HSE06 ΔSCF on r²SCAN geometries gives a Sb-for-Hf substitution (Sb_Hf) in monoclinic HfZrO4 (hafnium zirconate) in Pc (polar orthorhombic phase, Hf and Zr in alternate (001) planes, charge +1, atom: Zr with 7 O at 2.02 to 2.32 Å, 3.5 Å from the defect) (remark: such values missed their lab check, which had only other elements) a change in zirconium 3d binding energy from its perfect-crystal value of 0.24 eV.

r²SCAN-D4//ωB97X-D3(BJ) gives MoF(NH2)⁻ formation by electron attachment to gas-phase MoF2(NH2) with loss of a neutral fluorine atom (remark: not checked against measurements; a ground state's spin is unsure) a 0 K thermochemical threshold energy of 5.07 eV.